{"formula": "LiRuBi2O6", "sg": "R3", "case": "neutral Bi vacancy (site 1 of 2), 30-atom cell", "xc": "DFT-PBEsol", "remark": "not the ground state; doubtful: the moment doesn't fit the electron count, so bands are partly filled on this k-mesh", "density of states within about 0.4 eV of the Fermi level [states/eV per atom]": 0.419, "spin polarisation near the Fermi level [%]": 20.41, "net spin moment of the cell [μB]": 3.612, "largest spin moment on one atom [μB]": 0.777}
{"formula": "tetragonal TaMo₆", "sg": "I4/mmm", "xc": "r2SCAN+SOC", "computed band gap [eV]": 0.00}